Calculated properties

Task: estimate the r2SCAN+rVV10 result for a surface Si atom (bonded to 3 O, and to C of the adsorbate; 3.3 Å below the adsorbate-free surface's top heavy atom) beside reacted CF2 (inserted into a surface Si-O bond) on amorphous SiO2 surface at a coverage of 4.1 F atoms per nm² (0.69 nm⁻² coverage) (remark: one small patch, and a learned potential made the glass; the surface is metastable, as it has a lower form; other products may be lower).
Answer: min. Si-O bond distance 1.61 Å, longest Si–O bond 1.62 Å and length of the Si-C bond to the adsorbed species 1.92 Å